Simulation summary

crystal	symmetry	case	measured	functional	result
ScTaN2	P63/mmc, No. 194	-	-	DFT (r2SCAN)	mass density 9.83 g cm⁻³; ΔE vs. competing phases -77 meV atom⁻¹; energy of cohesion 7.26 eV/atom; density of states at the Fermi energy 0.01 per eV per atom
Nb36OsSi23	Pmm2, No. 25	-	-	DFT (r2SCAN)	mass density 7.25 g cm⁻³; ΔE vs. competing phases 51 meV atom⁻¹; energy of cohesion 6.46 eV/atom; density of states at the Fermi energy 0.56 per eV per atom
LaNb3O9	P21/m	no spin	-	DFT (r2SCAN)	mass density 5.10 g cm⁻³; energy of cohesion 6.87 eV/atom
BiAuO2	C2/c, No. 15	-	-	DFT (r2SCAN)	mass density 9.51 g cm⁻³; ΔE vs. competing phases 97 meV atom⁻¹; energy of cohesion 3.62 eV/atom
YRe2	P63/mmc, No. 194	-	-	DFT (r2SCAN)	mass density 13.75 g cm⁻³; ΔE vs. competing phases -174 meV atom⁻¹; energy of cohesion 6.63 eV/atom; density of states at the Fermi energy 0.71 per eV per atom
Cu2ZnSnS4	Pc, No. 7	-	Cu2ZnSnS4 (kesterite, I-4): density = 4.6 g/cm³ (X-ray density from cell and atomic weights, approximate)	r2SCAN+rVV10	mass density 4.66 g cm⁻³; ΔE vs. competing phases 11 meV atom⁻¹; energy of cohesion 3.78 eV/atom
YInS3	Pnma	-	-	DFT (r2SCAN)	mass density 4.51 g cm⁻³; ΔE vs. competing phases 54 meV atom⁻¹; energy of cohesion 4.60 eV/atom
Sr2Eu2In2N	I41/amd, No. 141	-	-	r2SCAN+rVV10	mass density 6.16 g cm⁻³; ΔE vs. competing phases 36 meV atom⁻¹; energy of cohesion 3.40 eV/atom; density of states at the Fermi energy 1.04 per eV per atom
Pu2Al3Ge3	Pmmm, No. 47	-	-	r2SCAN+rVV10	mass density 8.74 g cm⁻³; ΔE vs. competing phases 19 meV atom⁻¹; energy of cohesion 4.29 eV/atom; density of states at the Fermi energy 0.84 per eV per atom
NaPt3Si2	Imm2, No. 44	-	-	DFT (r2SCAN)	mass density 11.12 g cm⁻³; ΔE vs. competing phases -6 meV atom⁻¹; energy of cohesion 5.30 eV/atom; density of states at the Fermi energy 0.32 per eV per atom
Sr3Ag2	P4/mbm, No. 127	-	-	SCAN	mass density 4.74 g cm⁻³; density of states at the Fermi energy 0.77 per eV per atom
RhSi31B16P16	C2	-	-	DFT (r2SCAN)	mass density 2.80 g cm⁻³; ΔE vs. competing phases 83 meV atom⁻¹; energy of cohesion 4.93 eV/atom
SrMg2F6	P-31m	-	-	DFT (r2SCAN)	mass density 3.39 g cm⁻³; ΔE vs. competing phases 21 meV atom⁻¹; energy of cohesion 5.11 eV/atom
Mg3O2(OH)2	P-3m1	-	-	r2SCAN+rVV10	mass density 3.03 g cm⁻³; ΔE vs. competing phases 18 meV atom⁻¹; energy of cohesion 4.78 eV/atom
ZnBe2Te3	Cc, No. 9	-	-	r2SCAN+rVV10	mass density 5.34 g cm⁻³; ΔE vs. competing phases 9 meV atom⁻¹; energy of cohesion 3.30 eV/atom
Pt5Ge2	C2/c, No. 15	-	-	DFT (r2SCAN)	mass density 16.39 g cm⁻³; ΔE vs. competing phases 4 meV atom⁻¹; energy of cohesion 5.51 eV/atom; density of states at the Fermi energy 0.47 per eV per atom
Ba6ZnHf(BO3)6	R-3, No. 148	-	-	DFT (r2SCAN)	mass density 5.38 g cm⁻³; ΔE vs. competing phases 23 meV atom⁻¹; energy of cohesion 6.36 eV/atom
gamma-Ca2SiO4	Pnma, No. 62	-	density = 2.97 g/cm³ (γ (shannonite))	DFT (r2SCAN)	mass density 2.98 g cm⁻³; ΔE vs. competing phases -24 meV atom⁻¹; energy of cohesion 6.21 eV/atom
AuGeTe	Pbcn, No. 60	-	-	r2SCAN+D4	mass density 8.38 g cm⁻³; ΔE vs. competing phases -40 meV atom⁻¹
Gd2Rh2Pb	Immm, No. 71	-	-	r2SCAN+rVV10	mass density 11.10 g cm⁻³; ΔE vs. competing phases 41 meV atom⁻¹; energy of cohesion 5.37 eV/atom; density of states at the Fermi energy 0.71 per eV per atom
Ag4SnTe5	I4/m	-	-	r2SCAN+rVV10	mass density 7.77 g cm⁻³; ΔE vs. competing phases 37 meV atom⁻¹; energy of cohesion 2.95 eV/atom; density of states at the Fermi energy 0.51 per eV per atom
Ag3PbSe4	I-42m	-	-	r2SCAN+rVV10	mass density 6.42 g cm⁻³; ΔE vs. competing phases 140 meV atom⁻¹; energy of cohesion 3.03 eV/atom; density of states at the Fermi energy 0.52 per eV per atom
Mg3In2Se6	R3, No. 146	-	-	r2SCAN+rVV10	mass density 4.23 g cm⁻³; ΔE vs. competing phases 39 meV atom⁻¹; energy of cohesion 3.53 eV/atom
Ag4Ta7(AsF6)F42	P1, No. 1	-	-	r2SCAN+D4	mass density 5.20 g cm⁻³; ΔE vs. competing phases 0 meV atom⁻¹